First-principles data

scalar-relativistic r2SCAN run on an isolated pair of neutral Sb and La atoms, lowest electronic state found, classical scattering by the repulsive part of the potential, Sb striking La at rest, by laboratory energy (remark: not checked against measurements) finished: nuclear stopping cross-section εn at an incident energy of 188 eV = 583 eV Å², nuclear stopping cross-section εn at an incident energy of 563 eV = 1080 eV Å², nuclear stopping cross-section εn at an incident energy of 1877 eV = 1990 eV Å², nuclear stopping cross-section εn at an incident energy of 5630 eV = 3180 eV Å²
scalar-relativistic r2SCAN run on pair of neutral Al and Ti atoms in vacuum, lowest electronic state found, classical scattering, repulsive part of the potential, Ti projectile on a stationary Al target, lab-frame energy (remark: not checked against measurements) finished: nuclear stopping cross-section εn at an incident energy of 277 eV = 404 eV Å², nuclear stopping cross-section εn at an incident energy of 832 eV = 671 eV Å², nuclear stopping cross-section εn at an incident energy of 2774 eV = 979 eV Å², nuclear stopping cross-section εn at an incident energy of 8322 eV = 1310 eV Å²
scalar-relativistic r2SCAN run on pair of neutral Cr and Mn atoms in vacuum, lowest electronic state found, classical scattering, repulsive part of the potential, Cr projectile on a stationary Mn target, lab-frame energy (remark: not checked against measurements) finished: nuclear stopping cross-section εn at an incident energy of 195 eV = 269 eV Å², nuclear stopping cross-section εn at an incident energy of 584 eV = 513 eV Å², nuclear stopping cross-section εn at an incident energy of 1946 eV = 961 eV Å², nuclear stopping cross-section εn at an incident energy of 5839 eV = 1490 eV Å²
scalar-relativistic r2SCAN run on isolated system of two neutral yttrium atoms, lowest electronic state found, classical scattering by the repulsive part of the potential, Y striking Y at rest, by laboratory energy (remark: not checked against measurements) finished: nuclear stopping cross-section εn at an incident energy of 200 eV = 502 eV Å², nuclear stopping cross-section εn at an incident energy of 600 eV = 937 eV Å², nuclear stopping cross-section εn at an incident energy of 2000 eV = 1640 eV Å², nuclear stopping cross-section εn at an incident energy of 6000 eV = 2550 eV Å²